First-principles data

formula & space group & case & measured & theory & remark & computed band gap E$_{g}$ [eV] \\
\hline
Ga3Al4P7 & I-4m2 & on the lattice of Ga3Al4As7 & - & LC-ωPBE & - & 6.67 \\
HfTeS$_{4}$ & #12 & - & - & r2SCAN+D3(BJ) & - & 1.13 \\
TiPtS$_{3}$Se & #156 & +1.6% biaxial strain in (0001), no Poisson relaxation & - & HISS+SOC & - & 0.82 \\
Mg$_{3}$Cd$_{2}$HgS$_{6}$ & #156 & - & - & B3PW91 & - & 2.41 \\
Zn$_{2}$OS & #122 & - & ZnO0.5S0.5 (alloy): band gap 2.6 eV (films by pulsed laser deposition and ALD) & HSE06 hybrid DFT & - & 2.48 \\
LiRuBr$_{6}$ & #148 & - & - & DFT-LDA & not the ground state & 0.00 \\
K$_{2}$SeO$_{3}$ & #164 & - & - & RS-DDH & - & 7.63 \\
HgAl$_{2}$ & #225 & in the unit cell of AuAl$_{2}$ & - & HSE12+SOC & - & 0.00 \\
Al$_{2}$Se$_{5}$ & #87 & - & - & r2SCAN meta-GGA & - & 1.91 \\
LaZn$_{5}$P & #123 & - & - & optB88-vdW & - & 0.00 \\
CdZn$_{2}$S$_{2}$Se & #119 & in the unit cell of MgZn$_{2}$S$_{2}$Se & - & HSE06 hybrid DFT & - & 2.59 \\
RuNO$_{2}$F$_{6}$ & #65 & at p = 3 GPa & - & r2SCANh & - & 3.07 \\
V$_{2}$Te & #129 & - & - & HSE03+SOC & - & 0.00 \\
TaPd & P4/nmm & +3% biaxial strain in the (001) plane & - & HSE06 hybrid DFT & - & 0.00 \\
ordered Sn$_{0.75}$Ge$_{0.25}$Se & #6 & -0.75% uniaxial strain parallel to [010] & - & DFT-LDA & - & 0.47 \\
beta-silicon carbide & - & +2.25% [110]/[001] shear strain & unstrained SiC (3C, F-43m): band gap 2.4 eV (300 K) & DFT-LDA & - & 1.20 \\
VPd$_{2}$Pt & #123 & -0.8% biaxial strain parallel to (100) & - & HISS & - & 0.00 \\
Sr$_{2}$Cu & #58 & in the unit cell of Sr$_{2}$Au & - & HSE06 hybrid DFT & - & 0.00 \\
Ti3TaIn2 & P4/mmm & at 5 GPa & - & LAK & - & 0.00 \\
BaGa$_{2}$ & #227 & - & - & DFT-LDA & - & 0.00 \\
CaLaPd$_{2}$As$_{2}$ & #164 & +3.6% strain along the [11$\bar{2}$0] axis, no transverse cell relaxation & - & HSE12s+SOC & - & 0.00 \\
ordered Sr$_{0.5}$Ca$_{0.5}$Te & #166 & - & - & DD-RSH-CAM & - & 2.67 \\
Sr$_{3}$Cu$_{2}$O$_{5}$ & #71 & - & - & HSE06 hybrid DFT & - & 0.00 \\
InB$_{3}$N$_{4}$ & #215 & - & - & GW (G0W0@PBEsol) & - & 4.58 \\
BaMoPO6 & P312 & - & - & HSE06 hybrid DFT & not the ground state & 2.25 \\
BaSrSn & #216 & - & - & HSE06 hybrid DFT & - & 0.72 \\
cubic potassium hexahydridosilicate & - & - & - & DFT (PBEsol) & - & 1.82 \\
FeGa$_{2}$O$_{4}$ & #164 & - & - & rVV10 & - & 0.00 \\
Ti$_{4}$VC$_{4}$ & #87 & in the unit cell of Ti$_{4}$HfC$_{4}$ & - & HSE06 hybrid DFT & - & 0.00 \\
PdPt2Se6 & R-3 & - & - & rVV10 & - & 0.00 \\
Au$_{3}$Zn & #194 & - & - & DFT (PBEsol) & - & 0.00 \\
TiAs$_{2}$S$_{6}$ & #146 & - & - & HSE06+D3 & - & 2.24 \\